- Ba(C2H2O4)(C2O4)·2H2O in C2/c: r2SCAN+rVV10 shifted to the HSE06 gap real part of the refractive index for E ∥ b at 589 nm 1.57, refractive index at 589 nm in a direction 13° from the a axis 1.61, 589 nm refractive index for polarization 40° off the c-axis 1.72
- GaNpSn2Br8 in P2/m: r2SCAN+U average volume per atom 36.1 Å3/atom